DFT results

We ran r2SCAN on a (30-31) slab of Re3Co (No. 194) and found that its work function is 5.0 eV. When Mn8Sb16O33 (P1) is calculated with r2SCAN+U, the bulk modulus B is 49 GPa. We ran r2SCAN+rVV10 on HgTiNbAsS2 (R3m) and found that its calculated bandgap energy is 0.0 eV. When an interstitial helium atom in Ni3Rh3GeAs3 (No. 187) is calculated with r2SCAN, the change in total magnetic moment of the cell on adding one He atom is 0.00 μB. When a neutral oxygen vacancy defect in calcium titanate (CaTiO3) (No. 148) (O-rich regime) is calculated with r2SCAN, the formation enthalpy is 6.2 eV. When half-Heusler ZrPtSn is calculated with HSE06, the calculated Eg (direct) is 2.17 eV and the calculated fundamental gap including spin–orbit effects is 1.19 eV. We ran r2SCAN on interstitial H in Y6Ni16Ge7 (Fm-3m) and found that its change in total magnetic moment of the cell on adding one H atom is 0.00 μB. We ran r2SCAN+rVV10 on Si3Te4 (No. 166) and found that its shear elastic modulus is 20 GPa and its modulus of elasticity is 53 GPa. We ran vdW-DF-cx on BiAsSe3 (No. 148) and found that its formation energy per atom is -0.1 eV atom⁻¹. When a (110) slab of titanium monosilicide (TiSi) (No. 198) is calculated with r2SCAN, the work function is 4.5 eV. When Sc3Hf4TaN8 (R-3m) is calculated with r2SCAN, the calculated bandgap energy is 0.0 eV. When a (0001) slab of lithium gallate (LiGaO2) (No. 164) is calculated with r2SCAN+rVV10, the surface energy γ is 0.2 J/m². We ran r2SCAN on Y23AgAl8O48 (Pm) and found that its density is 4.97 g/cm3, its E_hull (compound itself excluded from the hull) is 35 meV per atom and its cohesive energy per atom is 6.89 eV atom⁻¹. We ran r2SCAN on the (001) surface of Ra3Ba4O2(O2)5 (I4/mmm) and found that its ionisation potential from a semi-local functional is 1.25 eV and its electron affinity (semilocal DFT) is -0.51 eV. When La6AuTe5 (No. 164) is calculated with r2SCAN+D4, the formation energy per atom is -1.7 eV atom⁻¹. When Sr3BN3 (No. 123) is calculated with r2SCAN, the average volume per atom is 18 Å³ per atom. When Bi5Sc3O12 (No. 217) is calculated with r2SCAN, the formation energy per atom is -2.2 eV atom⁻¹. We ran r2SCAN on Hf4Zr7TaN12 (No. 12) and found that its average volume per atom is 12 Å³ per atom. We ran r2SCAN+rVV10 on Rb2TeCl4 (No. 139) and found that its depth of the hole polaron level is 1.37 eV and its energy gain upon hole self-trapping is 0.52 eV. When the (010) surface of Ba13In14OSe12 (Cm) is calculated with RPBE (remark: relaxed again to a volume 8% larger than its try's), the Ead of H using RPBE is 0.64 eV. We ran r2SCAN+rVV10 on CsAg2I3 (No. 115) and found that its bulk modulus B is 23 GPa. We ran r2SCAN+rVV10 on W3Mo3Te8 (No. 146) and found that its magnetization M is 0.0 Bohr magnetons per atom. We ran r2SCAN on Fe4CoP4 (No. 8) and found that its formation energy per atom is -0.3 eV atom⁻¹. When Y2Ge3 (No. 71) is calculated with r2SCAN, the bulk modulus B is 80 GPa.